Computed values

## Mo2S2SeTe, sheet
PBEsol results
remark: doubtful
conduction band minimum below the vacuum level: 4.26 eV